Compound & System & Theory & Remark & Result \\
\hline
MoOCl4/Si2Cl6/H2 thermal ALD of MoSi2 on Si-terminated hexagonal MoSi2(10-11) & doses: 10 Pa for 2 s then 100 Pa for 10 s then 100 Pa for 10 s, with 5 s purges & a mean-field microkinetic model on rev-vdW-DF2 (worse than guessing on published processes) & this model missed its lab check; some by-products' volatility is assumed; saturation is unsure, as dense layers rebuild the surface; etching; that may be false, as this functional puts deposition too far uphill & net growth per cycle of molybdenum at a deposition temperature of 300 °C -0.88 atoms/nm²; net growth per cycle of silicon at a deposition temperature of 300 °C -1.8 atoms/nm²; net growth per cycle of molybdenum at a deposition temperature of 400 °C -0.43 atoms/nm²; net growth per cycle of silicon at a deposition temperature of 400 °C -0.85 atoms/nm² \\
Mo5Si3 thermal ALD with alternating MoF6 and Si2H6 pulses, MoF6 first, on Si-terminated Mo5Si3(110) & doses: 10 Pa for 2 s then 100 Pa for 10 s, with 5 s purges & a mean-field microkinetic model on rev-vdW-DF2 (worse than guessing on published processes) & this model missed its lab check; some by-products' volatility is assumed; saturation is unsure, as dense layers rebuild the surface; no growth of Mo5Si3; that may be false, as this functional puts deposition too far uphill & net growth per cycle of molybdenum at a deposition temperature of 100 °C 0.00 atoms/nm²; net growth per cycle of silicon at a deposition temperature of 100 °C 0.00 atoms/nm² \\